Simulation summary

PBEsol predicts that B1 KH (remark: without LO-TO splitting) has a highest Γ-point phonon frequency of 482 cm^-1.
SevenNet-l3i5 (machine-learned potential) gives YLu$_2$F$_9$ [P$\bar{3}$m1, No. 164] a heat of formation of -4.15 eV per atom.